Calculated properties

r2SCAN+rVV10 predicts that Mn2CuGa [P4/nmm] has a magnetic moment of 0.03 μB per atom.
DFT (r2SCAN) predicts that Fe2NiBa3O9 [#194] has a magnetic moment of 0.00 μB per atom.